Simulation summary

When an O atom (of a hydroxyl; neighbours Zn at 1.99 Å (which has 5 O), Zn at 2.00 Å (4 O), In at 2.24 Å (7 O); H at 0.984 Å; 0.98 Å from the defect) at interstitial H (charge -1; as a hydroxyl; nearest metals Ga at 2.4 Å, Zn at 2.5 Å, Zn at 2.6 Å, In at 2.7 Å and In at 2.8 Å) in amorphous InGaZnO4 (cooled at 3 K/ps) is calculated with LAK on r²SCAN geometries (remark: such values missed their lab check; a learned potential made the glass; metals trap two of the electrons, and in HSE06 such forms are almost never as stable as charge +1; includes a lasting rearrangement of the glass), the ¹⁷O quadrupole coupling C_Q (eQV_zz/h) is -5.37 MHz and the quadrupolar asymmetry is 0.39.